First-principles data

According to r2SCAN, the (1 0 1) surface of Cr-Al compound Cr5Al (P4/mmm, No. 123) (8.2 Å thick layer) (remark: doubtful) has a work function φ of 3.8 eV. At the HISS level, the (11-20) surface of potassium magnesium cadmium arsenide KMg2Cd2As3 (R-3m, No. 166) (6.6 Å thick layer) shows a calculated Eg^dir of 1.521 eV. According to PET-OMat-S+D3(BJ) (machine-learned potential), the (0 1 0) surface of vanadium aluminum oxide VAlO3 (P2_1/m, No. 11) (12.2 Å thick layer) (remark: not the ground state) has a γ_surf of 1.8 J/m^2. At the r2SCAN level, the (1 1 0) surface of Fe-Pt-Al compound Fe2PtAl3 (P4/mmm, No. 123) (8.2 Å thick layer) shows a calculated band-gap energy of 0.0 eV.